Computed values

| compound | space group | theory | remark | energy of mixing from In4Sb3As and In4AsP3 in the P-43m structure [meV/atom] |
|---|---|---|---|---|
| In4SbAsP2 | P-42m | r2SCAN meta-GGA | doubtful: it includes the strain energy of another functional's geometry | 31.33 |